Calculated properties

r²SCAN+rVV10 predicts that the reaction BH2* → BH* + H* (decomposition of an adsorbed fragment; the group's H moves to a surface Ge atom that is three or more bonds from its site, and its B atom bonds to a surface Ge atom that is two bonds from its site) at the two atoms of one dimer (Ge-BH2 and Ge-H) on otherwise clean Ge(001)-2×1 (2.56 nm² cell) (remark: a state with two lone dangling bonds may have a lower, spin-polarized form; the surface rearranged as it relaxed) has a d(H-Ge) of the new bond, product of 1.55 Å and a d(B-Ge) of the new bond, product of 2.07 Å.
r²SCAN+rVV10 gives the reaction C(CH3)3* → H* + CH2C(CH3)2(g) (β-hydride elimination; the group's β H atom goes to the Ge atom that bore the alkyl) at the two atoms of one dimer (Ge-C(CH3)3 and Ge-H) on otherwise H-covered Si(001)-2×1, with its top layer of Ge (2.36 nm² cell) a d(H-Ge) of the new bond, product of 1.54 Å.